## an adlayer of NH3 on Al/Co-terminated CoAl(110), 0.91 nm² cell
optB88-vdW//rev-vdW-DF2 results
remark: not checked against measurements
mean energy of adsorption per adsorbed species at 1.1 nm⁻² (more negative = stronger binding, zero = unbound): -0.92 eV
mean energy of adsorption per adsorbed species at 2.2 nm⁻² (more negative = stronger binding, zero = unbound): -0.84 eV
mean energy of adsorption per adsorbed species at 3.3 nm⁻² (more negative = stronger binding, zero = unbound): -0.76 eV
mean energy of adsorption per adsorbed species at 4.4 nm⁻² (more negative = stronger binding, zero = unbound): -0.70 eV
mean energy of adsorption per adsorbed species at 5.5 nm⁻² (more negative = stronger binding, zero = unbound): -0.61 eV
mean energy of adsorption per adsorbed species at 6.6 nm⁻² (more negative = stronger binding, zero = unbound): -0.52 eV

## Sr/Sn co-substituted wurtzite AlN with cation-site fractions of 12.5% Sr and 12.5% Sn, stress-free, one quasi-random Al36Sr6Sn6N48 cell, single domain
DFT-r2SCAN results
remark: the same calculation in r2SCAN+rVV10 missed its lab check
piezoelectric strain constant d33: 5.3 pm/V
piezoelectric strain constant d31: -2.5 pm/V
piezoelectric strain constant d15: -4.3 pm/V
piezoelectric strain coefficient d33,f of a laterally clamped film, along c: 3.66 pm/V

## HF2⁻-mediated Si–N bond breaking in the Si(NH2)2F-NH2 cluster model of silicon nitride in water, 3 further explicit waters, etchant at 1 mol/L, associative path
r²SCAN-D4/SMD//B3LYP-D4 results
remark: this method missed its lab check; the change with temperature is unreliable; ωB97M-V's Si-N barriers are far below those from measured etch rates
log10(k_Eyring/s⁻¹) per bond at 80 °C with 1 mol/L etchant: 6.8

## the gas-phase dissociation SeH(NEtMe)⁻ (in loosely held pieces) → Se(NEtMe)⁻ + H
ωB97M-V//ωB97X-D3(BJ) results
remark: not checked against measurements
energy change on dissociation at 0 K: 1.76 eV

## V_O defect in the interface region of a-HfO2 on a-InGaZnO4, 0.7 Å into the amorphous InGaZnO4 from interface 1, at a site bonded to 1 Hf + 1 In + 1 Zn
DFT-HSE06 results
remark: one site in one model; the glass itself may hold the carrier; a nearby site is lower; a lower state of another sort isn't counted; a lower structure may be missing; this method missed its lab check; includes rebonding
configuration coordinate displacement ΔQ for the +2/0 transition: 27.3 amu^½ Å

## cubic yttrium oxide [Ia-3, No. 206], V_{Y} center, charge +2, spin 3/2, on the Y site with 6 O at a mean 2.28 Å, about C2 symmetry, nucleus: Y with 6 O at 2.18 to 2.62 Å, 4.75 Å from the atom with the most spin, mean of 2 alike
DFT-HSE06 results
remark: the state is in doubt; the ground state is unsure; the isotropic part lacks core polarization
A_iso(⁸⁹Y): 0.42 MHz
axial component b of the ⁸⁹Y hyperfine tensor (where A∥ = a + 2b): -0.08 MHz

## O-precovered Ru(0001) (0.25 ML, hcp sites, 2×2), O atom (bonded to C, and to Ru of the surface) of intact adsorbed COS, coverage 0.99 per nm²
r²SCAN+rVV10 results
remark: partly dissociated, with a bond stretched by over 18%; at best metastable, as a reacted form is lower
d(O–C): 1.25 Å
oxygen–ruthenium bond distance to the surface: 2.26 Å
Δz above the uppermost heavy atom of the adsorbate-free surface: 0.9 Å

## unsupported MgO(100) film (NaCl structure, Fm-3m, 4 cation layers), bare
r²SCAN+rVV10 results
remark: not checked against measurements
mean cation q_Bader (cation layer 1 from the surface, two-face average): 1.68 e
mean cation q_Bader (cation layer 2 from the surface, two-face average): 1.67 e

## amorphous phase of In-Ga-Zn-O with 1:4:1 cation stoichiometry, Ga atom (bonded to 4 O; 3.93 Å from the defect) at an O vacancy (charge 0; the missing O was bonded to 3 Ga; nearest metals Ga at 1.4 Å, Ga at 1.6 Å, Ga at 2.1 Å, Ga at 2.8 Å and Ga at 3.4 Å)
HSE06 on r²SCAN geometries results
remark: such values missed their lab check; a learned potential made the glass
⁷¹Ga quadrupolar coupling constant C_Q: 17.4 MHz

## the gas-phase dissociative ionization e⁻ + GeMe2(OMe)2 → GeMe(OMe)2 + CH3⁺ + 2 e⁻
ωB97M-V//ωB97X-D3(BJ) results
remark: not checked against measurements
thermochemical reaction threshold ΔE(0 K): 13.19 eV

## the 180° domain wall on (31-40) in wurtzite GaN, an IDB* with a kink every 3½ cells, whose step moves those kinks, at +3% biaxial strain across the polar axis
LDA on r²SCAN+rVV10 geometries results
remark: not checked against measurements
γ_DW: 320.3 mJ/m²
Peierls energy barrier for one-step translation of the whole domain wall: 124.8 mJ/m²

## clean (100) surface of TiN, C atom (bonded to H and 2 C; one of 3 alike) of intact adsorbed benzaldehyde, coverage 0.86 per nm²
PBEsol ΔSCF on r²SCAN+rVV10 geometries results
remark: its lab check passed, but had no case like this
C 1s core-electron binding energy (CEBE) from E_F on a scale anchored to one measured line: 284.69 eV